| formula | symmetry | case | functional | result |
|---|---|---|---|---|
| TiMo2S6 | P-31m | on the lattice of TiSn2S6 | r²SCAN+rVV10 | net spin moment 0.44 μ_B/atom |
| Ni₄Cu₃Zn | I4/mmm | -2.4% biaxial strain in the (100) plane | DFT-PBEsol | volume 10.6 Å^3/atom |